DFT results

crystal & symmetry & theory & remark & result \\
\hline
interface of In$_{0.3125}$Ga$_{0.6875}$P with Cd$_{0.0625}$Mg$_{0.9375}$S on a (110) Ge substrate & - & HSE06+SOC & - & valence band lineup (In$_{0.3125}$Ga$_{0.6875}$P measured from Cd$_{0.0625}$Mg$_{0.9375}$S) 2.06 eV; theoretical E$_{g}$(In$_{0.3125}$Ga$_{0.6875}$P) 1.93 eV; theoretical E$_{g}$(Cd$_{0.0625}$Mg$_{0.9375}$S) 4.26 eV \\
Os on CdSe(10-10) & - & r2SCAN & - & γ$_{int}$ 2.09 J m⁻² \\
AlN(11-20) (P6$_{3}$mc) covered by GaP(110) (F-43m) & - & r²SCAN+rVV10 & - & ideal work of separation (W$_{sep}$) 1.21 J m⁻²; shortest nearest-neighbour distance across the interface 1.82 Å; interface dipole barrier 0.990 eV \\
FeTi2O5F & I41md & r²SCAN+U & - & maximum local magnetic moment 3.94 μ_B; net magnetization 0.00 T; energy by which FM order is favored over the best competing order -170 meV per magnetic atom \\
amorphous SiO$_{2}$–HfO$_{2}$ dielectric stack incorporating a layer of Al–Po–O with cation fractions of 50% Al and 50% Po & - & r2SCAN & a learned potential made the glass & added thickness 2.58 Å; relative energy per cation (crystalline oxide = 0) 0.135 eV \\
BeO(10-10) (P6$_{3}$mc) covered by TiC(100) (Fm-3m) & - & r²SCAN+rVV10 & this method failed a lab check: work of separation & ideal work of separation (W$_{sep}$) 0.695 J m⁻² \\
film of CaF$_{2}$(111) (Fm-3m) on BN(0001) (P6$_{3}$/mmc) & - & r²SCAN+rVV10 with HSE06 band edges & - & valence band lineup (CaF$_{2}$ measured from BN) -2.80 eV; conduction band lineup (CaF$_{2}$ measured from BN) 1.18 eV \\
Ru/InP(110) interface & - & r2SCAN & - & γ$_{int}$ 0.801 J m⁻² \\
FeAl$_{3}$Si$_{2}$(001) (Pbcn)/MgO(100) (Fm-3m) stack & - & r²SCAN+rVV10 with HSE06 band edges & this method failed a lab check: a barrier's change between two metals on one substrate & Schottky barrier height for electrons 2.55 eV; Schottky barrier height for holes 4.14 eV \\
film of RbF(100) (Fm-3m) on As$_{2}$Te$_{3}$(001) (C2/m), coincidence cell 2 & - & r²SCAN+rVV10 with HSE06 band edges & - & valence band lineup (RbF measured from As$_{2}$Te$_{3}$) -2.64 eV; conduction band lineup (RbF measured from As$_{2}$Te$_{3}$) 4.44 eV \\
Pm-3m TiRu(110) on P63mc AlN(11-20) & - & r²SCAN+rVV10 & this method failed a lab check: work of separation & ideal work of separation (W$_{sep}$) 2.83 J m⁻² \\
film of GaP(110) (F-43m) on BP(110) (F-43m) & - & r²SCAN+rVV10 with HSE06 band edges & - & valence band lineup (GaP measured from BP) -0.416 eV; conduction band lineup (GaP measured from BP) -0.154 eV \\
AlN(11-20) (P6$_{3}$mc) covered by MoP$_{2}$(010) (Cmc2$_{1}$), coincidence cell 2 & - & r²SCAN+rVV10 & - & shortest nearest-neighbour distance across the interface 1.71 Å; interface dipole barrier 1.21 eV \\
film of Na$_{2}$Te(110) (Fm-3m) on Mg$_{3}$BN$_{3}$(10-10) (P6$_{3}$/mmc) & - & r²SCAN+rVV10 with HSE06 band edges & - & valence band lineup (Na$_{2}$Te measured from Mg$_{3}$BN$_{3}$) 0.0645 eV; conduction band lineup (Na$_{2}$Te measured from Mg$_{3}$BN$_{3}$) 0.206 eV \\
interface of Si$_{0.25}$Ge$_{0.6875}$Sn$_{0.0625}$ with Si$_{0.90625}$Ge$_{0.09375}$ on a (001) Si$_{0.5}$Ge$_{0.5}$ substrate & - & HSE06+SOC & - & conduction band lineup (Si$_{0.90625}$Ge$_{0.09375}$ measured from Si$_{0.25}$Ge$_{0.6875}$Sn$_{0.0625}$) -0.459 eV; valence band lineup (Si$_{0.25}$Ge$_{0.6875}$Sn$_{0.0625}$ measured from Si$_{0.90625}$Ge$_{0.09375}$) 0.648 eV; theoretical E$_{g}$(Si$_{0.25}$Ge$_{0.6875}$Sn$_{0.0625}$) 0.631 eV; theoretical E$_{g}$(Si$_{0.90625}$Ge$_{0.09375}$) 0.819 eV \\
Ca$_{3}$SnO(110) (Pm-3m) covered by Ag(110) (Fm-3m) & - & r²SCAN+rVV10 & - & shortest nearest-neighbour distance across the interface 2.70 Å; interface dipole barrier 1.92 eV \\